Computed values

| Formula | System | Theory | Bond angle ∠(C–Zr–N) [°] | Smallest angle subtended at zirconium by two bonded chlorine atoms [°] | Largest Cl–Zr–Cl bond angle [°] | Narrowest Cl–Zr–N angle [°] | ∠(Cl–Zr–N)_max [°] |
|---|---|---|---|---|---|---|---|
| gaseous ZrCl3(dmp)⁻ | doublet, anion of: trichloro(3-dimethylaminopropyl)zirconium | ωB97X-D3(BJ) | 74 | 100 | 115 | 83 | 158 |